Simulation summary

With transition-state theory on optB88-vdW//r²SCAN+rVV10, we obtain for HfCl4 adsorbed on a full inhibitor layer of 1,2,4-triazole (bound by triazole + OH* → C2H2N3* + H2O; 4.2 per nm²), less one molecule per cell, on amorphous HfO$_2$ surface bearing 6.7 OH groups per nm² (1.19 nm² cell, gas at 10 Pa) (remark: not checked against measurements; one patch of a glass that a learned potential made; the adsorbed precursor has a lower state, perhaps behind a barrier; with estimated vibrations) a log10(equilibrium coverage) of the molecularly adsorbed species at 250 °C, as a fraction of sites and with reactions neglected of -0.3.

Calculations on HfCl4 adsorbed on a full inhibitor layer of (dimethylamino)dimethyl(octyl)silane (bound by SiMe2(nOct)(NMe2) + H* → SiC10H23* + C2H7N; 2.8 per nm²) on amorphous SiO$_2$ surface bearing 4.1 OH groups per nm² (1.45 nm² cell, gas at 10 Pa) with transition-state theory on optB88-vdW//r²SCAN+rVV10 (remark: not checked against measurements; one patch of a glass that a learned potential made; the slab has a lower form; with estimated vibrations) yield a log10(equilibrium coverage) of the molecularly adsorbed species at 250 °C, as a fraction of sites and with reactions neglected of -5.5.

With transition-state theory on rev-vdW-DF2//r²SCAN+rVV10, we obtain for HfCl4 adsorbed on a full inhibitor layer of pinacolborane (bound by HBpin → BC6H12O2* + ½ H2; 2.7 per nm²), less one molecule per cell, on bare Cu(111) (1.48 nm² cell, gas at 10 Pa) (remark: not checked against measurements; the inhibitors move aside, over an unknown barrier; with estimated vibrations) a log10(equilibrium coverage) of the molecularly adsorbed species at 250 °C, as a fraction of sites and with reactions neglected of -2.8.

Calculations on tricarbonyl(1,3-cyclohexadiene)ruthenium adsorbed on a full inhibitor layer of 3-hexyne (bound by hexyne → C6H9* + ½ H2; 2.8 per nm²) on bare TiN(100) (1.78 nm² cell, gas at 10 Pa) with transition-state theory on r²SCAN+rVV10 (remark: not checked against measurements; with estimated vibrations) yield a log10(equilibrium coverage) of the molecularly adsorbed species at 250 °C, as a fraction of sites and with reactions neglected of -9.9.

With transition-state theory on rev-vdW-DF2//r²SCAN+rVV10, we obtain for Mo(CO)6 adsorbed on a full inhibitor layer of aniline (bound by aniline → C6H6N* + ½ H2; 2.7 per nm²) on clean (110) surface of tungsten (1.48 nm² cell, gas at 10 Pa) (remark: not checked against measurements; with estimated vibrations) a log10(equilibrium coverage) of the molecularly adsorbed species at 250 °C, as a fraction of sites and with reactions neglected of -8.6.

With transition-state theory on rev-vdW-DF2//r²SCAN+rVV10, we obtain for bis(acetylacetonato)dioxomolybdenum adsorbed on clean (0001) surface of ruthenium (1.57 nm² cell, gas at 10 Pa) (remark: this method missed its lab check on desorption; a bond of the adsorbed molecule is much longer than in the gas) a log10(equilibrium coverage) of the molecularly adsorbed species at 250 °C, as a fraction of sites and with reactions neglected of 0.0.